the reaction Cu(hfac)(cod)(g) + 11/4 O2(g) → Cu(s) + cod(g) + 5/4 CF4(g) + 15/4 CO2(g) + HF(g), cod: 1,5-cyclooctadiene, hfac: hexafluoroacetylacetonate; optB88-vdW//rev-vdW-DF2 (remark: this method missed its lab check, putting depositions too far uphill); reaction energy (electronic): -12.46 eV; Gibbs free energy change at 200 °C for gaseous reactants and products each at 1 bar: -14.77 eV; Gibbs free energy change at 300 °C for gaseous reactants and products each at 1 bar: -15.23 eV; Gibbs free energy change at 400 °C for gaseous reactants and products each at 1 bar: -15.69 eV
reaction Ru(CH3)Cp(CO)2(g) + 2 HCHO(g) → Ru(s) + 3 C2H2(g) + 4 CO(g) + 3 H2(g); optB88-vdW//rev-vdW-DF2 (remark: this method missed its lab check, putting depositions too far uphill); reaction energy (electronic): 8.99 eV; Gibbs free energy change at 200 °C for gaseous reactants and products each at 1 bar: 3.30 eV; Gibbs free energy change at 300 °C for gaseous reactants and products each at 1 bar: 2.31 eV; Gibbs free energy change at 400 °C for gaseous reactants and products each at 1 bar: 1.31 eV